Computed values

Task: estimate the HSE result for substitutional molybdenum on the copper site in delafossite CuYO2 (R-3m, rhombohedral) (1 in 13) (remark: doubtful: two programs disagree under PBEsol).
Answer: largest spin moment on one atom 2.510 μB